We ran HSE on Ag on Hf's site in monoclinic HfO2 (P21/c) (net spin 1 μB at charge +2 and 0 μB at charge +1, in a metastable form at charge +1) (remark: the host also self-traps holes; such energies were too low in their lab check) and found that its vertical optical transition energy for hole ionization at q = +2 is 1.39 eV.